Calculated properties

Within r2SCAN, the titanium molybdenum ruthenium arsenide TiMoRu2As2 [R3m, no. 160] (remark: without LO-TO splitting) is found to have an ω_max(Γ) of 280 cm⁻¹.
Within r2SCAN, intermetallic BaAu2Ga2 [I4/mmm, no. 139] is found to have a magnetization M of 0.00 μ_B/atom.
intermetallic RhPdBe2 [Cmmm, no. 65] was studied in r2SCAN, where its resistivity ρ at 300 K equals 4.9 uOhm cm.
When OsSi2 (orthorhombic, Cmce) is measured, the density is 9.66 g/cm³ (X-ray density, X-ray diffraction). OsSi2 (osmium disilicide) [C2/m, no. 12] was studied in r2SCAN, where its mass density equals 9.65 g/cm3, its E_compound − E_competing phases equals 72 meV/atom, its cohesive energy (E_coh) equals 6.23 eV atom⁻¹ and its DOS(EF) equals 0.09 per eV per atom.
Within r2SCAN, Li9Zn2P2F7 [Cmcm, no. 63] is found to have a mass density of 3.02 g/cm3, an E_compound − E_competing phases of 41 meV/atom and a cohesive energy (E_coh) of 3.88 eV atom⁻¹.
the lithium calcium tantalum oxide LiCa2Ta3O10 [I-4m2, no. 119] was studied in r2SCAN, where its electron effective mass m* equals 0.44 m0.
Within r2SCAN+rVV10, Lu2HBr2 [R-3m] is found to have a ΔHf of -1.24 eV atom⁻¹.
AlGeTe3 [R-3, no. 148] was studied in r2SCAN+D4, where its magnetization M equals 0.00 μ_B/atom.
Within PBEsol, Li2TbAl [Fm-3m] (temperature: 300, doping: 20) (remark: 4f levels left out) is found to have a calculated signed energy gap Eg including SOC (negative for overlapping bands) of -0.38 eV.
Within r2SCAN, LaNiPH2 [P6_3/mmc, no. 194] is found to have a calculated energy gap of 0.00 eV.
intermetallic Y2RhIr [Fm-3m, no. 225] was studied in PBEsol, where its atomic volume equals 19.4 A^3/atom.
wurtz-stannite Li2CdGeO4 was studied in r2SCAN, where its mass density equals 4.70 g/cm3, its E_compound − E_competing phases equals -23 meV/atom and its cohesive energy (E_coh) equals 4.37 eV atom⁻¹.
La2NICl2 [Ima2, no. 46] was studied in r2SCAN, where its ΔHf equals -2.32 eV atom⁻¹.
SiSeS [I2_12_12_1, no. 24] was studied in r2SCAN, where its magnetization M equals 0.00 μ_B/atom.
CaGa2I4 [C2/m] was studied in DD-RSH-CAM with spin-orbit coupling, where its calculated energy gap equals 2.83 eV.
CrSiP [C2/m] was studied in r2SCAN, where its mass density equals 4.72 g/cm3, its E_compound − E_competing phases equals 192 meV/atom, its cohesive energy (E_coh) equals 4.04 eV atom⁻¹ and its DOS(EF) equals 0.34 per eV per atom.